First-principles data

r2SCAN predicts that Sr4Tl2N in I41/amd has a worst-axis resistivity scaling figure of merit ρ0 × λ of 197 ×10⁻¹⁶ Ω m². r2SCAN gives Rh3B2 in Fdd2 a worst-axis resistivity scaling figure of merit ρ0 × λ of 11.6 ×10⁻¹⁶ Ω m². r2SCAN gives Mg4Zn3 in P63/m a worst-axis resistivity scaling figure of merit ρ0 × λ of 14.1 ×10⁻¹⁶ Ω m². r2SCAN predicts that Zn9In3Ga2 in Immm has a worst-axis resistivity scaling figure of merit ρ0 × λ of 9.71 ×10⁻¹⁶ Ω m².